CaBi₂Se₄ (No. 166), temperature: 300, mass of: Bi, mass: 121.8 | Boltzmann equation in r2SCAN+rVV10, with Bi's mass set to 121.8 | average lattice thermal conductivity at 300 K (BTE, r2SCAN) with the atomic mass of one element changed: 2.77 W m-1 K-1 | phonon thermal conductivity κ_ph in the highest-κ direction at 300 K, from the Boltzmann equation with r2SCAN and a modified mass for one element: 3.66 W m-1 K-1 | minimum over directions of the lattice thermal conductivity κ_l at 300 K from r2SCAN Boltzmann transport with mass substitution on one element: 0.98 W m-1 K-1 | lattice thermal conductivity anisotropy κ_max/κ_min at 300 K with one element's mass changed (BTE, r2SCAN): 3.73 | r2SCAN BTE isotope-pure κ_ph at T = 300 K, averaged over directions, with one element assigned a different mass: 2.80 W m-1 K-1 | mean phonon Γ/ω at 300 K (r2SCAN BTE, atomic mass of one species altered): 1.85 %
La(CN₂)Br (No. 11), temperature: 300, mass of: N, mass: 56.0 | Boltzmann equation in r2SCAN, with N's mass set to 56 | average lattice thermal conductivity at 300 K (BTE, r2SCAN) with the atomic mass of one element changed: 3.30 W m-1 K-1 | phonon thermal conductivity κ_ph in the highest-κ direction at 300 K, from the Boltzmann equation with r2SCAN and a modified mass for one element: 3.63 W m-1 K-1 | minimum over directions of the lattice thermal conductivity κ_l at 300 K from r2SCAN Boltzmann transport with mass substitution on one element: 2.64 W m-1 K-1 | lattice thermal conductivity anisotropy κ_max/κ_min at 300 K with one element's mass changed (BTE, r2SCAN): 1.38 | r2SCAN BTE isotope-pure κ_ph at T = 300 K, averaged over directions, with one element assigned a different mass: 3.31 W m-1 K-1 | mean phonon Γ/ω at 300 K (r2SCAN BTE, atomic mass of one species altered): 1.23 %